Simulation summary

DFT-PBEsol gives orthorhombic barium calcium beryllium nitride BaCa$_3$Be$_2$N$_4$ in Amm2, no. 38 an electron band mass of 0.31 mₑ.
In the lab, CdS (hexagonal, P63mc) shows a static permittivity of 8.9 (single crystal). r²SCAN+D4 predicts that zinc-blende cadmium(II) sulfide has a total (electronic + ionic) dielectric constant of 9.
PET-OMat-S (machine-learned potential) gives hexagonal Zr-Au-Ga compound ZrAuGa in P6$_3$mc, no. 186 a wavenumber of the lowest-lying optical phonon at the Brillouin zone centre (negative if imaginary) of 76.78 cm^-1.
MACE-MPA-0 (machine-learned potential) gives K2AgOBr in P4/mmm an average volume per atom of 27 Å³ per atom.
DFT-r2SCAN gives monoclinic cesium rubidium aluminum sulfide CsRbAl$_2$S$_4$ in C2, no. 5 a shortest center-to-vertex distance in the Rb coordination polyhedron of 3.629 Å and a distance from rubidium to the furthest atom in its first coordination sphere of 3.685 Å.
PET-OMat-S (machine-learned potential) predicts that Ba4AgZn in P4/mmm has an elastic stiffness coefficient c$_{44}$ of 6.20 GPa, a Hill-averaged Poisson ratio of 0.257, a speed of sound (longitudinal, polycrystalline) of 2.233 km/s, a shear sound speed (polycrystalline) of 1.277 km/s and a Debye temperature (elastic) of 119.5 K.
DFT-r2SCAN gives rhombohedral Ag-Zn-Ga compound AgZn$_2$Ga in R3m, no. 160 (sheared by +2.25% between the [1-100] and [11-20] axes) a density of electronic states g(E) within roughly 0.2 eV on either side of the Fermi level of 0.263 states/eV per atom, a mean Fermi speed of 10.36 10⁵ m/s, an elastic strain energy of 0.483 meV atom⁻¹ and a shear stress σ$_s$ of 0.368 GPa.
PET-MAD-S 1.6 (machine-learned potential) gives trigonal MoSiN$_2$ in P3m1, no. 156 an elastic stiffness coefficient c$_{44}$ of 164.2 GPa, a Hill-averaged Poisson ratio of 0.251, a speed of sound (longitudinal, polycrystalline) of 9.813 km/s, a shear sound speed (polycrystalline) of 5.660 km/s and a Debye temperature (elastic) of 857.9 K.